the gas-phase dissociation Mo(EtCp)(CO)(NO)⁺ → Mo(CO)(NO) + EtCp⁺ by ωB97M-V//ωB97X-D3(BJ) (remark: not checked against measurements; the double hybrid and the other functionals disagree; a ground state's spin is unsure) => dissociation energy at 0 K 5.87 eV
amorphous InGaZnO4 surface bearing 6.9 OH groups per nm², reaction O-[C3H9Si]* + HfCl4 → O-HfCl3* + [C3H9Si]Cl at a full inhibitor layer of (dimethylamino)trimethylsilane (bound by SiMe3(NMe2) + H* → SiC3H9* + C2H7N; 3.4 per nm²), less one molecule per cell,, 1.16 nm² supercell by r2SCAN+rVV10 (remark: not checked against measurements; one patch of a glass that a learned potential made; the slab has a lower form) => transition-state energy (relative to the separated reactants) 0.50 eV, activation barrier (from the adsorbed state) 1.01 eV, reaction energy (from the separated reactants to the adsorbed products) -1.02 eV
HfB2 (P6/mmm, #191), vacancy-assisted Ru migration, substituting for Hf, as a complex with a vacant Hf site by optB86b-vdW on r2SCAN geometries (remark: not checked against measurements; may not be converged with the cell's size) => solute-vacancy binding energy (positive if they attract) 0.63 eV
WC (P-6m2, #187), free-standing 1.19 nm diameter [10-10] nanowire, 54-atom W27C27 repeat unit, axial transport at 300 K, atomic-sphere projection by r2SCAN (remark: magnetic here, unlike the bulk, perhaps spuriously; the k-mesh may miscount a channel) => share of the ballistic conductance (on the undercoordinated atoms) 69.0 %
gas-phase reaction e + GaCl(AsH3) → Ga(AsH3) + Cl⁺ + 2e by CCSD(T)//ωB97X-D3(BJ) (remark: not checked against measurements) => thermochemical threshold energy at 0 K 17.59 eV
P21/c ZrO2, epitaxially strained to the (111) plane of the polar phase at -1% biaxial strain, in its own lowest-energy orientation by r2SCAN (remark: not checked against measurements; the monoclinic phase is strongly distorted) => shortest edge of the pseudocubic cell 5.090 Å, middle edge of the pseudocubic cell 5.194 Å, longest edge of the pseudocubic cell 5.406 Å
gas-phase reaction e + CH3F → CH3 + F⁺ + 2e by ωB97M-V//ωB97X-D3(BJ) => thermochemical threshold energy at 0 K 22.15 eV
TiSi2 (Fddd, #70), Zn_{Ti}, rich conditions defined by equilibrium with the elemental solids or by vacancy formation energies falling to zero, other intermetallic or compound phases disregarded by PBEsol on r2SCAN geometries (remark: not checked against measurements) => solution energy (Ti-rich, Zn from bulk Zn) 3.58 eV, solution energy (Si-rich, Zn from bulk Zn) 1.57 eV
gas-phase reaction InMe2(NHMe) → InHMe2 + HN=CH2 by CCSD(T)//PBE0-D3(BJ) (remark: not checked against measurements) => activation enthalpy at 298 K (one step) 141.8 kJ/mol
HfO2(-111) (monoclinic, hydroxylated, 2.3 terminal OH nm⁻² + 2.3 bridging OH nm⁻²), surface Hf atom (bonded to 6 O, and to N of the adsorbate; 1.8 Å below the adsorbate-free surface's top heavy atom; one of 2 alike) beside the adsorbed product of the step O-H* + Mo(NtBu)2(NMe2)2 → O-Mo(NtBu)2(NMe2)* + HNMe2, θ = 0.76 nm⁻² by HSE06 ΔSCF on r2SCAN+rVV10 geometries (remark: its lab check passed, but had no case like this; the product may have lower forms; less sure for a transition metal in a compound) => core-level Hf 4f7/2 binding-energy shift (relative to the substrate's own line) 0.05 eV
CCCCC adspecies on the Al termination of Al3Ti(110) by rev-vdW-DF2 => shortest bond from adsorbate C to surface Al 1.88 Å, shortest bond from adsorbate C to surface Ti 2.08 Å, longest C-C bond length within the adsorbate 1.47 Å
an N dangling bond (backed by two Si) with added H near the interface of SiO2 on Si3N4, 4.4 Å into the amorphous Si3N4 from interface 1 by r2SCAN (remark: one site in one model; this method missed its lab check) => N-H bond length (charge state 0) 1.010 Å, harmonic N-H stretch wavenumber (charge state 0) 3587 cm-1, anharmonic N-H stretch wavenumber (charge state 0) 3448 cm-1, harmonic N-D stretch wavenumber (charge state 0) 2621 cm-1, anharmonic N-D stretch wavenumber (charge state 0) 2546 cm-1
reaction [TiF3(H2O)3]⁺ + F⁻ ⇌ [TiF4(H2O)2] + H2O in aqueous solution by r2SCAN-D4/SMD//B3LYP-D4 with 12 explicit outer waters (remark: the same calculation in ωB97M-V/SMD missed its lab check; the method's mean absolute error on like measurements is 1.9 log units) => log10 of the binding constant at 25 °C 6.1
ordered Ge0.25Si0.75 (P-4m2, #115), Mg_{i}, ordered phase of the alloy, optimal growth conditions for incorporation, Mg chemical potential -0.53 eV relative to its elemental reference by r2SCAN with HSE06 band edges + a hydrogenic model with r2SCAN's band mass (remark: a lower state may be missing; not checked against measurements) => formation energy with Fermi level at valence band top (charge +1) 2.17 eV, formation energy with Fermi level at valence band top (charge 0) 3.07 eV
amorphous indium-gallium oxide (1:2 In:Ga), O atom (bonded to 1 In and 2 Ga; to 2 In and 1 Ga without the defect; 2.06 Å from the defect) at an O vacancy (charge 0; the missing O was bonded to 2 In and 2 Ga; nearest metals Ga at 1.8 Å, In at 1.8 Å, Ga at 2.2 Å, In at 2.8 Å and Ga at 3.5 Å) by r2SCAN (remark: such values missed their lab check; a learned potential made the glass; includes a lasting rearrangement of the glass) => quadrupole coupling C_Q of ¹⁷O 4.53 MHz, field-gradient asymmetry η 0.34
(110)-oriented silicon terminated with one hydrogen per topmost surface atom, reaction Si-H* + GeH4 → Si-GeH3* + H2, cell footprint 1.25 nm², gas pressure set to 10 Pa by transition-state theory on optB88-vdW//r2SCAN+rVV10 (remark: r2SCAN+rVV10 missed its lab check on sticking probabilities; an upper limit) => log10 of the net rate per site in s⁻¹, ignoring competing reactions (150 °C) -21.9, log10 of the net rate per site in s⁻¹, ignoring competing reactions (250 °C) -17.3, log10 of the net rate per site in s⁻¹, ignoring competing reactions (350 °C) -14.1, log10 of the net rate per site in s⁻¹, ignoring competing reactions (450 °C) -11.8